Simulation summary

- isolated Ni atom on TiN(111) capped with a complete layer of O on the lattice sites of the next N layer: r2SCAN+rVV10 (remark: an idealized termination) distance to the nearest O atom (at its lowest site) 1.92 Å, height above the clean surface's outermost atom (at its lowest site) 0.77 Å, Bader charge (at its lowest site) 0.62 e, magnitude of its Hirshfeld spin moment (at its lowest site) 0.00 μB
- a single Si adatom on α-quartz SiO2(0001) with 9.7 geminal silanols per nm²: r2SCAN+rVV10 distance to the nearest O atom (at the easiest hop's saddle) 2.93 Å, height above the clean surface's outermost atom (at the easiest hop's saddle) 2.22 Å, Bader charge (at the easiest hop's saddle) 0.02 e, magnitude of its Hirshfeld spin moment (at the easiest hop's saddle) 1.81 μB